Computed values

Calculations on tugtupite (AlBeNa4Si4O12Cl) with r2SCAN yield an electrons per atom (filled shells, Al 3p) of 0.7, a band centre from the valence band top (filled shells, Al 3p) of -3.55 eV, an electrons per atom (filled shells, Si 3p) of 0.9, a band centre from the valence band top (filled shells, Si 3p) of -4.17 eV, an electrons per atom (filled shells, O 2p) of 5.2 and a band centre from the valence band top (filled shells, O 2p) of -2.42 eV.